First-principles data

With HSEsol, we obtain for Ag3VS3Se [R3m] a median of the optical transition energies of 5.221 eV.
Calculations on a Zn substitutional on In (Zn$_{In}$) (site 1 of 4) in RhIn$_5$ [Pmma] (1 in 20) with r²SCAN yield a substitution energy E$_{sub}$ of 0.07 eV.
With GGA-PBEsol, we obtain for the (010) Ag$_2$SnSe$_3$ surface [Fdd2] (19.2 Å film) a surface energy γ of 0.31 J m⁻².
Calculations on RbTlS$_5$ [Cm] with LDA yield a computed width of the largest electronic gap close to E$_F$ of 1.468 eV and a computed gap between the highest occupied and lowest unoccupied levels of 1.468 eV.